Q: What does HSE06 on r2SCAN geometries give for a Ga atom (bonded to 4 O; 2.82 Å from the defect) at interstitial H (charge -1; as a hydroxyl; nearest metals Ga at 2.3 Å, Zn at 2.5 Å, Ga at 2.7 Å, Ga at 2.8 Å and Zn at 3.0 Å) in low-density non-crystalline InGaZnO4 (mass density 4.75 g/cm³) (remark: such values missed their lab check; a learned potential made the glass; it may ionize in a larger cell; metals trap two of the electrons, and in HSE06 such forms are almost never as stable as charge +1; includes a lasting rearrangement of the glass)?
A: The ⁷¹Ga QCC (C_Q) is -12.8 MHz.